{"formula": "TaMnCoGa", "sg": "F-43m", "case": "Ru_Co, 1 out of 8", "xc": "GAM", "remark": "doubtful: it includes the strain energy of another functional's geometry", "substitutional energy [eV]": -0.45}